Calculated properties

1. Cd2RhY (#63), neutral vacant yttrium site (Va_{Y}): r²SCAN net magnetic moment of the vacancy supercell relative to the pristine supercell 0.00 μ_B
2. Mg2CaN2 (#164), neutral vacant magnesium site (Va_{Mg}): r²SCAN net magnetic moment of the vacancy supercell relative to the pristine supercell 1.82 μ_B
3. AgNa5Ge2S7 (#15), neutral vacant sulfur site (Va_{S}): r²SCAN net magnetic moment of the vacancy supercell relative to the pristine supercell 0.00 μ_B
4. PdGeTe4 (#10), neutral vacant germanium site (Va_{Ge}): r2SCAN+rVV10 net magnetic moment of the vacancy supercell relative to the pristine supercell 0.00 μ_B
5. Ge2Te3 (#162), neutral vacant tellurium site (Va_{Te}): r2SCAN+rVV10 net magnetic moment of the vacancy supercell relative to the pristine supercell 0.00 μ_B
6. Hf4N3 (R3m), neutral N vacancy: r²SCAN net magnetic moment of the vacancy supercell relative to the pristine supercell -5.46 μ_B
7. InSbS4 (#82), neutral vacant sulfur site (Va_{S}): r2SCAN+rVV10 net magnetic moment of the vacancy supercell relative to the pristine supercell 0.00 μ_B
8. LiNi3O4 (C2/m), neutral Ni vacancy: r2SCAN+U net magnetic moment of the vacancy supercell relative to the pristine supercell 0.00 μ_B
9. ordered Cd0.5Zn0.5Se (#115), neutral vacant selenium site (Va_{Se}): HSE net magnetic moment of the vacancy supercell relative to the pristine supercell 0.00 μ_B
10. Ti3Mn2O8 (#12), neutral vacant oxygen site (Va_{O}): r²SCAN net magnetic moment of the vacancy supercell relative to the pristine supercell 0.25 μ_B
11. olivine-type ZnLi2I4, neutral vacant zinc site (Va_{Zn}): r2SCAN+rVV10 net magnetic moment of the vacancy supercell relative to the pristine supercell 0.00 μ_B
12. Ba2NiReO6 (Fm-3m), neutral O vacancy: r²SCAN net magnetic moment of the vacancy supercell relative to the pristine supercell 0.00 μ_B
13. GaInS3 (#36), neutral vacant sulfur site (Va_{S}): HSE06+D3 net magnetic moment of the vacancy supercell relative to the pristine supercell 0.00 μ_B
14. SrGaN (P4/nmm), neutral N vacancy: r²SCAN net magnetic moment of the vacancy supercell relative to the pristine supercell 0.00 μ_B
15. Ag3PO4 (#218), neutral vacant silver site (Va_{Ag}): r²SCAN net magnetic moment of the vacancy supercell relative to the pristine supercell 0.00 μ_B
16. Mo3Li2S4 (#1), neutral vacant sulfur site (Va_{S}): r²SCAN net magnetic moment of the vacancy supercell relative to the pristine supercell 0.00 μ_B